DFT results

Within r²SCAN with HSE06 band edges, a substitutional niobium impurity at the carbon site in beta-CSi (remark: a charge may not be stable; such peaks were too low in GaN) is found to have an emission maximum assuming radiative electron capture by a center of charge +2 of 0.98 eV.
Within r²SCAN with semicore states, an O atom (bonded to 4 In at 2.15 to 2.25 Å) in a-InGaZnO (In:Ga:Zn = 3:1:2) (undefected host, quenched structure no. 1) (remark: such values missed their lab check; a learned potential made the glass) is found to have a C_Q (e²qQ/h) of ¹⁷O of -2.87 MHz.
the aqueous conversion of [Ni(S2O3)(H2O)5] (octahedral, triplet, ligand bound by 1 S) to [Ni(S2O3)(H2O)4] (octahedral, triplet, ligand bound by 1 S and 1 sulfuryl O) (balanced by liquid water; ligand, in any protonation state: thiosulfate) was studied in ωB97M-V/SMD//B3LYP-D4 with 12 explicit outer waters and a learned potential's vibrations (remark: not checked against measurements; unsure by about 10 kJ/mol), where its standard-state Gibbs free energy change (25 °C) equals 2.0 kJ/mol.
Within transition-state theory on ωB97M-V//r²SCAN+rVV10, the etch step (*O)SiF3 + H2O(g) → *OH + SiF3(OH)(g) (H2O breaking the last Si-O back bond; once the site has reacted with 2 HF) on a-SiO<sub>2</sub> surface, OH coverage 4.1 nm⁻² (initial bond lengths at one Si site: Si–F 1.56, 1.57, 1.57 Å, Si–O 1.60 Å, cell area 1.45 nm²) (remark: r2SCAN+rVV10 missed its lab check on barriers; one patch of a glass that a learned potential made; one site of one small amorphous model; the surface is metastable, as it has a lower form) is found to have a log10 of the reaction rate per free site (s⁻¹) from the gas at 1 Torr and 25 °C of -11.0, a log10 of the reaction rate per free site (s⁻¹) from the gas at 1 Torr and 250 °C of -5.9, a log10 of the reaction rate per free site (s⁻¹) from the gas at 1 Torr and 600 °C of -3.0, a common logarithm of the elementary-step rate constant in s⁻¹ at 25 °C, referenced to the adsorbed state of -6.0, a common logarithm of the elementary-step rate constant in s⁻¹ at 250 °C, referenced to the adsorbed state of 2.1 and a common logarithm of the elementary-step rate constant in s⁻¹ at 600 °C, referenced to the adsorbed state of 6.4.
Within RPBE, nitrogen at an interstitial site in SiY (Cmcm, No. 63) (remark: not checked against measurements) is found to have a ΔE<sub>f</sub> relative to the most stable N site (Y-rich limit set by E<sub>f</sub> = 0 for a native defect) of 0.62 eV, a ΔE<sub>f</sub> relative to the most stable N site (Si-rich limit set by E<sub>f</sub> = 0 for a native defect) of 0.00 eV and a relative formation energy of N (most stable site = 0) at chemical potentials midway between the two limits of 0.00 eV.
Within PBEsol, a random distribution of scandium vacancies in AlSc (Pm-3m, No. 221) (12% of Sc sites, equivalent to 6.1 per 100 total lattice sites) is found to have a typical Sc–Sc nearest-neighbor distance of 3.17 Å, a typical nearest-neighbor distance from Sc to Al of 2.84 Å and a typical Al–Al nearest-neighbor distance of 2.92 Å.
Within r²SCAN ΔSCF on HSE06+D3(BJ) geometries, an O atom (bonded to 2 Al at 1.71 to 1.87 Å with an angle of 90°; 0.0 Å from the defect's centre; 1.3 Å into the amorphous Al2O3 from the interface) at an O dangling bond (backed by one Al) (charge -1; 1.3 Å into the amorphous Al2O3 from the interface) in a stack of a-Al<sub>2</sub>O<sub>3</sub>-coated MoS<sub>2</sub> monolayer (remark: atoms' shifts narrowly missed their lab check; one small model of the interface) is found to have an O 1s binding energy shift relative to the average inside the defect-free amorphous Al<sub>2</sub>O<sub>3</sub> of -2.51 eV.
rutile-structured TiO<sub>2</sub> with 1 lanthanum substituted for titanium and 1 interstitially incorporated hydrogen per 16 formula units (most stable configuration found, cell and ions fully relaxed, P1 symmetry, ideal rutile axes (a ≤ b)) was studied in PBEsol (remark: the same calculation in PBEsol on the r2SCAN+rVV10 structure missed its lab check; the rutile cell is partly reconstructed; the rutile cell can't hold a distortion that may lower it), where its ε<sub>∞</sub> along a equals 6.76, its ε<sub>∞</sub> (E ∥ b) equals 6.75 and its clamped-ion dielectric constant in the c direction equals 7.86.
A substitutional tin impurity at the antimony site in tellurantimony (Sb<sub>2</sub>Te<sub>3</sub>) was studied in HSE06 (remark: this method missed its lab check), where its highest stable charge state equals 0.00 e and its lowest stable charge state equals -1 e.
wurtzite Al0.75Sc0.25N with Zn on 4.17% of the cation sites and Zr on 4.17% of the cation sites (stress-free, one quasi-random Al32Sc12Zr2Zn2N48 cell) was studied in r²SCAN+rVV10 (remark: not checked against measurements), where its lattice parameter a equals 3.250 Å and its c lattice parameter equals 5.014 Å.
Within ωB97M-V//ωB97X-D3(BJ), SiH<sub>3</sub>N(CH<sub>3</sub>)<sub>2</sub> + SiH<sub>2</sub>Cl<sub>2</sub> → CH<sub>3</sub>N(CH<sub>3</sub>)SiH<sub>2</sub>SiHCl<sub>2</sub> + H<sub>2</sub> (silylation, gas phase) (remark: not checked against measurements) is found to have a ΔH<sub>r</sub>(T = 298 K) of 13.8 kJ/mol, a Gibbs free energy of reaction at 100 °C and 1 bar of 32.0 kJ/mol, a Gibbs free energy of reaction at 200 °C and 1 bar of 37.3 kJ/mol, a Gibbs free energy of reaction at 300 °C and 1 bar of 42.5 kJ/mol and a Gibbs free energy of reaction at 400 °C and 1 bar of 47.5 kJ/mol.
The reaction O-[C3H9Si]* + MoO2Cl2 → O-MoOCl2(O[C3H9Si])* at a full inhibitor layer of (dimethylamino)trimethylsilane (bound by SiMe3(NMe2) + H* → SiC3H9* + C2H7N; 2.7 per nm²) on a-MoO<sub>3</sub> surface (4.1 OH nm⁻²) representing the native oxide of molybdenum (at a gas pressure of 10 Pa, in a 1.46 nm² simulation cell) was studied in transition-state theory on rev-vdW-DF2//r²SCAN+rVV10 (remark: not checked against measurements; from a constrained structure, not a true saddle; one patch of a glass that a learned potential made; with estimated vibrations), where its base-10 logarithm of the unimolecular rate constant from the adsorbed state in s⁻¹ at 400 °C equals 5.7.